Simulation summary

1. MgCu2Si2 (space group #139): r2SCAN closest Si–Si contact distance 2.29 Å, closest Cu–Si contact distance 2.36 Å, closest Mg–Si contact distance 2.95 Å
2. LuCrB4 (space group #55): r2SCAN + spin-orbit coupling local orbital moment on Cr for spin quantisation along the a axis -0.017 Bohr magnetons, m_orb(Cr) for M ∥ b -0.016 Bohr magnetons
3. KCu2Sc3Se6 (space group C2/m): r2SCAN shifted to the HSE06 gap calculated E_onset − E_g 0.44 eV, absorption threshold for vertical transitions at α = 10 μm⁻¹ 2.44 eV, optical absorption coefficient for vertical transitions at a wavelength of 589 nm 5.7 per μm, ideal solar cell efficiency for a 0.5 μm thick absorber with direct absorption only 18.0 %
4. Ir2AgGa2 (space group P4/mbm): r2SCAN unscreened Drude plasma frequency ħω_p 4.74 eV, lowest unscreened intraband plasma energy over electric-field directions 4.64 eV, ħω of the lowest plasmon 14.46 eV, plasmonic figure of merit −ε′/ε″ at 633 nm 0.34, solar absorptance of an opaque sample 42 %, daylight transmittance of a 10 nm film 33 %